Formula; Symmetry; System; Theory; Substitution energy [eV]
In₅GaTe₄Se₂; P3m1; silicon at the indium position (Si_In) (site 4 of 5), 1/15 substitution; DFT-r2SCAN; 1.4
Hf₂Ti₂S₅Se₃; P3m1; vanadium at the hafnium position (site 1 of 2), 1/8 substitution; r2SCAN+D3(BJ); 2.5